DFT results

clean (110)-oriented RuAl surface, surface Ru atom (bonded to 6 Al and 4 Ru, and to Cl of the adsorbate; 0.1 Å above the adsorbate-free surface's top heavy atom) beside intact adsorbed SiMe3Cl, surface concentration Γ = 1.00 nm⁻²; PBEsol ΔSCF on r2SCAN+rVV10 geometries (remark: its lab check passed, but had no case like this; at best metastable, as a reacted form is lower); Ru 3d5/2 BE shift from the substrate signal: 0.06 eV